{"compound": "Fe6WTa", "space_group": "R-3m", "method": "r2SCAN meta-GGA", "total magnetic moment per atom [Bohr magnetons per atom]": 1.7}
{"compound": "Ga2ZnS4", "space_group": "Imma", "method": "r2SCAN meta-GGA", "total magnetic moment per atom [Bohr magnetons per atom]": 0.0}
{"compound": "Cr2SrLi2Se5", "space_group": "P-1", "method": "r2SCAN meta-GGA", "remark": "the magnetic order is undecided", "total magnetic moment per atom [Bohr magnetons per atom]": 0.6}
{"compound": "CoZnCa3O6", "space_group": "Cc", "method": "r2SCAN+U", "total magnetic moment per atom [Bohr magnetons per atom]": 0.0}